First-principles data

FrLiPo (P4/nmm), (100) surface, 12.9 Å film / r²SCAN / surface energy σ 0.2 J/m²